r²SCAN predicts that the Ru-decorated Σ5 (310)[001] symmetric tilt grain boundary in bcc Mo (occupying Mo lattice sites, 1.27 solutes per nm²) has a min. Ru-Mo interatomic distance, d_min of 2.50 Å, a ruthenium solute charge by Bader partitioning of -0.82 e and a Δδn (normal expansion, relative to clean GB) of -0.02 Å.